Computed values

Q: What does r2SCAN give for ZrCo$_4$Si$_2$ [P4$_2$/mnm, tetragonal]?
A: The electric field gradient V$_{zz}$ at Zr is 3.75 ×10²¹ V/m², the electric field gradient asymmetry η at the zirconium nucleus is 0.08, the modulus of the zirconium nuclear quadrupole coupling e²Qq/h is 15.9 MHz, the frequency of the uppermost Zr NQR line is 4.78 MHz, the electric field gradient V$_{zz}$ at Co is -1.44 ×10²¹ V/m² and the electric field gradient asymmetry η at the cobalt nucleus is 0.99.

Task: estimate the r2SCAN+rVV10 result for Ac$_2$PbAt$_2$ [R$\bar{3}$m, rhombohedral].
Answer: electric field gradient V$_{zz}$ at Ac 3.04 ×10²¹ V/m², electric field gradient asymmetry η at the actinium nucleus 0.00, electric field gradient V$_{zz}$ at Pb 2.14 ×10²¹ V/m², electric field gradient asymmetry η at the lead nucleus 0.00, electric field gradient V$_{zz}$ at At -2.41 ×10²¹ V/m² and electric field gradient asymmetry η at the astatine nucleus 0.00

Q: What does r2SCAN give for Mg7Sn [P-6m2]?
A: The electric field gradient V$_{zz}$ at Sn is 3.33 ×10²¹ V/m² and the electric field gradient asymmetry η at the tin nucleus is 0.00.

Task: estimate the r2SCAN result for Au2Al [Pnma].
Answer: electric field gradient V$_{zz}$ at Al -1.28 ×10²¹ V/m², electric field gradient asymmetry η at the aluminum nucleus 0.28, modulus of the aluminum nuclear quadrupole coupling e²Qq/h 4.55 MHz and frequency of the uppermost Al NQR line 1.34 MHz

Task: estimate the r2SCAN result for Sr$_2$CmO$_4$ [Pbam, orthorhombic].
Answer: electric field gradient V$_{zz}$ at Sr -5.04 ×10²¹ V/m², electric field gradient asymmetry η at the strontium nucleus 0.43, modulus of the strontium nuclear quadrupole coupling e²Qq/h 37.2 MHz and frequency of the uppermost Sr NQR line 6.10 MHz

Task: estimate the r2SCAN result for Sr$_4$Sn$_5$Si$_2$ [P2/m, monoclinic].
Answer: electric field gradient V$_{zz}$ at Si -1.92 ×10²¹ V/m² and electric field gradient asymmetry η at the silicon nucleus 0.81

Q: What does r2SCAN+rVV10 give for K$_6$H$_2$I$_3$Cl [C2/m, monoclinic]?
A: The electric field gradient V$_{zz}$ at H is -0.022 ×10²¹ V/m², the electric field gradient asymmetry η at the hydrogen nucleus is 0.20, the modulus of the hydrogen nuclear quadrupole coupling e²Qq/h is 0.0015 MHz, the frequency of the uppermost H NQR line is 0.0012 MHz, the electric field gradient V$_{zz}$ at Cl is -1.80 ×10²¹ V/m² and the electric field gradient asymmetry η at the chlorine nucleus is 0.01.

Q: What does r2SCAN+rVV10 give for C$_8$H$_{10}$Cl$_3$PTi [P$\bar{1}$, triclinic]?
A: The electric field gradient V$_{zz}$ at Ti is 1.32 ×10²¹ V/m², the electric field gradient asymmetry η at the titanium nucleus is 0.69, the modulus of the titanium nuclear quadrupole coupling e²Qq/h is 7.91 MHz, the frequency of the uppermost Ti NQR line is 1.61 MHz, the electric field gradient V$_{zz}$ at P is -10.1 ×10²¹ V/m² and the electric field gradient asymmetry η at the phosphorus nucleus is 0.16.